Computed values

## Gd,Ti-codoped m-Hf0.5Zr0.5O2 (P21/c), 6.25% Gd and 3.12% Ti per cation site, compensating V_O on 1.56% of O sites, zero stress, one Zr15Hf14Gd2TiO63 special quasirandom structure (SQS)
DFT (LDA) results
remark: not checked against measurements
energy relative to the polar Pca21 phase: -35.6 meV per formula unit

## (Al, Ta)-codoped t-Hf0.5Zr0.5O2 (P42/nmc) with dopants on 6.25% and 6.25% of cation sites, respectively, zero stress, one Hf14Zr14Al2Ta2O64 special quasirandom structure (SQS)
HSE06 on r2SCAN+rVV10 geometries results
remark: the same calculation in r2SCAN+rVV10 missed its lab check; the tetragonal cell is distorted, and is tetragonal only on average
energy relative to the polar Pca21 phase: 10.1 meV per formula unit

## (Sc, Nb)-codoped t-ZrO2 (P42/nmc) with dopants on 12.5% and 12.5% of cation sites, respectively, zero stress, one Zr24Sc4Nb4O64 special quasirandom structure (SQS)
r2SCAN+rVV10 results
remark: this method missed its lab check
energy relative to the polar Pca21 phase: 24.1 meV per formula unit

## tetragonal (P42/nmc) ZrO2:Ga with Ga at a cation-site fraction of 6.25% and compensating V_O at an O-site fraction of 1.56%, zero stress, one Zr30Ga2O63 special quasirandom structure (SQS)
DFT-r2SCAN results
remark: the same calculation in r2SCAN+rVV10 missed its lab check
energy relative to the polar Pca21 phase: -0.4 meV per formula unit

## non-polar orthorhombic (Pbcn) HfO2 with Lu on 6.25% of the cation sites and Ta on 6.25% of the cation sites, stress-free, one quasi-random Hf28Lu2Ta2O64 cell
r2SCAN+rVV10 results
remark: not checked against measurements
energy relative to the polar Pca21 phase: 60.6 meV per formula unit

## (Y,Ta)-codoped Hf0.5Zr0.5O2 in the non-polar Pbcn phase, with Y on 3.12% and Ta on 3.12% of cation sites, zero stress, one Hf15Zr15YTaO64 special quasirandom structure (SQS)
DFT-r2SCAN results
remark: not checked against measurements
energy relative to the polar Pca21 phase: 40.4 meV per formula unit

## antipolar orthorhombic (Pbca) ZrO2 with Sc on 6.25% of cation sites, compensating vacancies on 1.56% and uncompensated vacancies on 1.56% of O sites, zero stress, one Zr30Sc2O62 special quasirandom structure (SQS)
r2SCAN+rVV10 results
remark: not checked against measurements
energy relative to the polar Pca21 phase: -9.2 meV per formula unit

## tetragonal (P42/nmc) ZrO2 with B on 6.25% of the cation sites and compensating vacancies on 1.56% of the O sites, stress-free, one quasi-random Zr30B2O63 cell
DFT (LDA) results
remark: the same calculation in r2SCAN+rVV10 missed its lab check; the tetragonal cell is distorted, and is tetragonal only on average
energy relative to the polar Pca21 phase: -33.9 meV per formula unit

## antipolar o-Hf0.5Zr0.5O2 (Pbca) with Te substituted at 3.12% of the cation sites, zero stress, one Zr16Hf15TeO64 special quasirandom structure (SQS)
HSE06 on r2SCAN+rVV10 geometries results
remark: not checked against measurements
energy relative to the polar Pca21 phase: -5.8 meV per formula unit

## Sc,Nb co-doped antipolar orthorhombic Pbca HfO2 with 12.5% Sc and 12.5% Nb on the cation sites, zero stress, one Hf24Sc4Nb4O64 special quasirandom structure (SQS)
r2SCAN+rVV10 results
remark: not checked against measurements
energy relative to the polar Pca21 phase: -17.6 meV per formula unit

## tetragonal (P42/nmc) ZrO2 with Sb on 6.25% of the cation sites and compensating vacancies on 1.56% of the O sites, stress-free, one quasi-random Zr30Sb2O63 cell
DFT-r2SCAN results
remark: the same calculation in r2SCAN+rVV10 missed its lab check
energy relative to the polar Pca21 phase: 5.8 meV per formula unit

## tetragonal (P42/nmc) Hf0.5Zr0.5O2:Ba with Ba at a cation-site fraction of 9.38% and compensating V_O at an O-site fraction of 4.69%, zero stress, one Zr15Hf14Ba3O61 special quasirandom structure (SQS)
r2SCAN+rVV10 results
remark: this method missed its lab check; a more distorted form of the stress-free polar phase is lower; the tetragonal cell is distorted, and is tetragonal only on average
energy relative to the polar Pca21 phase: -42.9 meV per formula unit

## La,Ge-codoped m-ZrO2 (P21/c), 6.25% La and 3.12% Ge per cation site, compensating V_O on 1.56% of O sites, zero stress, one Zr29La2GeO63 special quasirandom structure (SQS)
HSE06 on r2SCAN+rVV10 geometries results
remark: not checked against measurements
energy relative to the polar Pca21 phase: -42.5 meV per formula unit

## ZrO2 in the monoclinic P21/c phase, La substituting on 3.12% of cation sites and F on 1.56% of anion sites, zero stress, one Zr31LaO63F special quasirandom structure (SQS)
HSE06 on r2SCAN+rVV10 geometries results
remark: not checked against measurements
energy relative to the polar Pca21 phase: -55.1 meV per formula unit

## Sc-doped m-Hf0.5Zr0.5O2 (space group P21/c), 6.25 cat.% Sc, with 1.56% compensating and 1.56% uncompensated vacancies on the O sites, zero stress, one Hf15Zr15Sc2O62 special quasirandom structure (SQS)
HSE06 on r2SCAN+rVV10 geometries results
remark: not checked against measurements
energy relative to the polar Pca21 phase: -59.2 meV per formula unit

## Hf0.5Zr0.5O2:Sc,F (Pbcn, Sc cation fraction 6.25%, F anion fraction 3.12%), zero stress, one Hf15Zr15Sc2O62F2 special quasirandom structure (SQS)
HSE06 on r2SCAN+rVV10 geometries results
remark: not checked against measurements
energy relative to the polar Pca21 phase: 25.6 meV per formula unit

## antipolar Pbca phase of ZrO2 with Dy substituted on 18.8% of the cation sites and 4.69% of the O sites vacant for charge compensation, zero stress, one Zr26Dy6O61 special quasirandom structure (SQS)
DFT-PBEsol results
remark: not checked against measurements; the polar phase is strongly distorted; a more distorted form of the stress-free polar phase is lower; the antipolar phase is strongly distorted; a more distorted form of the stress-free antipolar phase is lower
energy relative to the polar Pca21 phase: -9.1 meV per formula unit

## monoclinic (P21/c) Hf0.5Zr0.5O2 with La on 6.25% of the cation sites, Ga on 6.25% of the cation sites and compensating vacancies on 3.12% of the O sites, stress-free, one quasi-random Hf14Zr14La2Ga2O62 cell
DFT-PBEsol results
remark: not checked against measurements
energy relative to the polar Pca21 phase: -28.7 meV per formula unit

## Al,Y-codoped m-Hf0.5Zr0.5O2 (P21/c), 3.12% Al and 3.12% Y per cation site, compensating V_O on 1.56% of O sites, zero stress, one Hf15Zr15AlYO63 special quasirandom structure (SQS)
r2SCAN+rVV10 results
remark: not checked against measurements
energy relative to the polar Pca21 phase: -36.2 meV per formula unit

## non-polar orthorhombic (Pbcn) HfO2 with V on 12.5% of the cation sites and compensating vacancies on 3.12% of the cation sites, stress-free, one quasi-random Hf27V4O64 cell
DFT-PBEsol results
remark: not checked against measurements
energy relative to the polar Pca21 phase: 14.9 meV per formula unit

## antipolar orthorhombic (Pbca) Hf0.5Zr0.5O2 with Al on 6.25% of cation sites, compensating vacancies on 1.56% and uncompensated vacancies on 1.56% of O sites, zero stress, one Hf15Zr15Al2O62 special quasirandom structure (SQS)
DFT-r2SCAN results
remark: not checked against measurements
energy relative to the polar Pca21 phase: 10.7 meV per formula unit

## ZrO2 in the monoclinic P21/c phase, Nb substituting on 12.5% of cation sites and N on 6.25% of anion sites, zero stress, one Zr28Nb4O60N4 special quasirandom structure (SQS)
r2SCAN+rVV10 results
remark: not checked against measurements
energy relative to the polar Pca21 phase: -44.7 meV per formula unit

## antipolar orthorhombic (Pbca) Hf0.5Zr0.5O2 with Sc on 12.5% of the cation sites and Ta on 12.5% of the cation sites, stress-free, one quasi-random Hf12Zr12Sc4Ta4O64 cell
DFT (LDA) results
remark: not checked against measurements
energy relative to the polar Pca21 phase: -16.8 meV per formula unit

## La-substituted ZrO2 in the monoclinic P21/c structure (6.25% of cation sites, filled layer by layer in adjacent planes normal to the polar phase's c axis) with charge-balancing vacancies on 1.56% of the O sublattice, Zr30La2O63 supercell, cell shape and volume relaxed to zero stress
DFT (LDA) results
remark: not checked against measurements
energy relative to the polar Pca21 phase: -11.1 meV per formula unit

## Y,Gd-codoped m-HfO2 (P21/c), 3.12% Y and 3.12% Gd per cation site, compensating V_O on 1.56% of O sites, zero stress, one Hf30YGdO63 special quasirandom structure (SQS)
DFT (LDA) results
remark: not checked against measurements
energy relative to the polar Pca21 phase: -35.4 meV per formula unit

## monoclinic (P21/c) ZrO2 with Sm on 12.5% of the cation sites and compensating vacancies on 3.12% of the O sites, stress-free, one quasi-random Zr28Sm4O62 cell
DFT-PBEsol results
remark: not checked against measurements; a more distorted form of the stress-free polar phase is lower
energy relative to the polar Pca21 phase: -35.0 meV per formula unit

## monoclinic P21/c phase of HfO2 with 25% of its cations replaced by Zr plane by plane in adjacent cation planes normal to a of the polar phase, Hf24Zr8O64 supercell, cell shape and volume relaxed to zero stress
HSE06 on r2SCAN+rVV10 geometries results
remark: not checked against measurements
energy relative to the polar Pca21 phase: -67.4 meV per formula unit

## antipolar o-ZrO2 (Pbca) with Ce substituted at 9.38% of the cation sites, zero stress, one Zr29Ce3O64 special quasirandom structure (SQS)
HSE06 on r2SCAN+rVV10 geometries results
remark: not checked against measurements
energy relative to the polar Pca21 phase: -1.4 meV per formula unit

## Te-doped monoclinic ZrO2 (P21/c) with 12.5% of cation sites substituted, zero stress, one Zr28Te4O64 special quasirandom structure (SQS)
DFT-r2SCAN results
remark: not checked against measurements
energy relative to the polar Pca21 phase: -48.6 meV per formula unit

## (La,Ta)-codoped HfO2 in the non-polar Pbcn phase, with La on 6.25% and Ta on 6.25% of cation sites, zero stress, one Hf28La2Ta2O64 special quasirandom structure (SQS)
DFT-r2SCAN results
remark: not checked against measurements
energy relative to the polar Pca21 phase: 7.0 meV per formula unit

## monoclinic (P21/c) ZrO2 with Y on 12.5% of the cation sites and compensating vacancies on 3.12% of the O sites, with the dopants filling adjacent cation planes in turn, normal to the polar phase's a axis, Zr28Y4O62 supercell, cell shape and volume relaxed to zero stress
DFT-r2SCAN results
remark: not checked against measurements; the polar phase is strongly distorted
energy relative to the polar Pca21 phase: -28.4 meV per formula unit

## antipolar Pbca phase of HfO2 with In substituted on 12.5% of the cation sites and 3.12% of the O sites vacant for charge compensation, zero stress, one Hf28In4O62 special quasirandom structure (SQS)
DFT (LDA) results
remark: not checked against measurements
energy relative to the polar Pca21 phase: -10.1 meV per formula unit